compound; symmetry; case; method; remark; result
beta-Ga₂O₃; #12; substitutional vanadium on the gallium site, in its lowest form at each charge; DD-r²SCAN; not checked against measurements; "E(0/+1) - E_VBM 2.77 eV; linear pressure coefficient of ε(+1/0) − E_VBM 16 meV/GPa; pressure derivative of the (+1/0) level depth below the conduction-band minimum 29 meV/GPa"
trigonal Te; -; lithium in an interstitial position; HSE06 + a hydrogenic model with r²SCAN's band mass; "an unsure finite-size correction; a lower state may be missing; spin-orbit coupling matters here, and is left out; this method missed its lab check"; E(0/+1) - E_VBM 0.61 eV
AlN; -; substitutional rhenium on the aluminum site, net spin 1 μB at charge +1 and 0 μB at charge 0; HSE06; -; "E(0/+1) - E_VBM 3.21 eV; E_CBM - E(0/+1) 2.38 eV"
interstitial Tl in p-OSG (SiCOH), CH3/Si = 2/3; -; mean over cells' lowest sites; r²SCAN+rVV10 on r²SCAN geometries; "not checked against measurements; the glass is a bond-switching model"; E(0/+1) - E_VBM 4.40 eV
4H-SiC; P63mc; C on Si's site next to Sc on Si's site, in its lowest form at each charge; DD-r²SCAN; "its two charges lie on unlike sites or axes; not checked against measurements"; "E(0/+1) - E_VBM 0.13 eV; linear pressure coefficient of ε(+1/0) − E_VBM 29 meV/GPa; pressure derivative of the (+1/0) level depth below the conduction-band minimum -26 meV/GPa"
monoclinic HfO₂; #14; niobium-silicon pair (Nb(Hf)–Si(Hf)), net spin 2 μB at charge -1 and 1 μB at charge -2, in a metastable form at charge -2; r²SCAN; this method missed its lab check; "E(-2/-1) - E_VBM 4.57 eV; E_CBM - E(-2/-1) 0.02 eV"
β-N₄Si₃; -; boron-oxygen pair (B(Si)–O(N)), on the N site with 3 Si neighbours at a mean 1.73 Å, net spin 0 μB at charge 0 and 1 μB at charge -1; HISS; "one charge is never the lowest (negative U); this method missed its lab check"; "E(-1/0) - E_VBM 6.23 eV; E_CBM - E(-1/0) 0.39 eV"
Pt adatom on freestanding monolayer 1T-ZrS₂; -; -; HSE06; "one charge is never the lowest in HSE06 (negative U); such values missed their lab check"; "E(0/+1) - E_VBM 0.35 eV; E_CBM - E(0/+1) 1.70 eV; defect level ε(+1/0) with respect to the vacuum level -6.76 eV"
rutile GeO₂; -; gallium-silicon pair (Ga(Ge)–Si(Ge)), in its lowest form at each charge; HSEsol; not checked against measurements; "E(-1/0) - E_VBM 0.25 eV; linear pressure coefficient of ε(0/-1) − E_VBM -4 meV/GPa; pressure derivative of the (0/-1) level depth below the conduction-band minimum 56 meV/GPa"
single Ni atom inserted into an amorphous SiCN:H network with 21 at.% H; -; mean over cells' lowest sites; DD-PBE0 on r²SCAN geometries; "not checked against measurements; the glass is a bond-switching model; the guest binds to a flaw of the glass in some cells"; "E(+1/+2) - E_VBM 1.51 eV; E(0/+1) - E_VBM 1.65 eV; E(-1/0) - E_VBM 2.59 eV"
α-quartz SiO2; P3221; Al on Si's site next to Zr on Si's site, net spin 1 μB at charge 0 and 0 μB at charge -1; r²SCAN; "the pair isn't bound at some charges; this method missed its lab check"; "E(-1/0) - E_VBM 0.95 eV; E_CBM - E(-1/0) 5.66 eV"
MgSe₈Zn₇; #216; substitutional barium on the zinc site, an ordered alloy, on the 4b site with 4 Se neighbours at a mean 2.47 Å; r²SCAN with HSE06 band edges + a polaron self-interaction correction; "may be too deep; the host's gap may be too narrow"; "E(0/+1) - E_VBM 0.28 eV; E_CBM - E(0/+1) 2.21 eV"
GaN; -; indium-vacancy pair (In(Ga)–V(Ga)), net spin 2 μB at charge -1 and 1 μB at charge -2, in a metastable form at charge -2; r²SCAN; this method missed its lab check; "E(-2/-1) - E_VBM 1.40 eV; E_CBM - E(-2/-1) 0.97 eV"
Al₇N₈Sc; #8; substitutional silver on the aluminum site, an ordered alloy, on the 2a site with 4 N neighbours at a mean 1.91 Å; r²SCAN with HSE06 band edges; "less sure for a partly filled d or f shell; may be too deep; the carriers may be the host's own; a charge may not be stable; the host's gap may be too narrow"; "E(+1/+2) - E_VBM 0.36 eV; E_CBM - E(+1/+2) 4.98 eV"
Dy₂O₃; #206; substitutional rhenium on the dysprosium site, on the 8a site with 6 O neighbours at a mean 2.28 Å; HSE06; "spin-orbit coupling matters here, and is left out; less sure for a partly filled d or f shell; the host's gap may be too narrow"; "E(+3/+4) - E_VBM 1.00 eV; E_CBM - E(+3/+4) 4.46 eV; E(+2/+3) - E_VBM 1.76 eV; E_CBM - E(+2/+3) 3.70 eV; E(+1/+2) - E_VBM 2.35 eV; E_CBM - E(+1/+2) 3.11 eV"
zinc-blende SZn; -; substitutional bismuth on the zinc site; r²SCAN with HSE06 band edges; "spin-orbit coupling matters here, and is left out; the host's gap may be too narrow"; "E(0/+1) - E_VBM 2.46 eV; E_CBM - E(0/+1) 0.92 eV; E(-1/0) - E_VBM 3.13 eV; E_CBM - E(-1/0) 0.25 eV"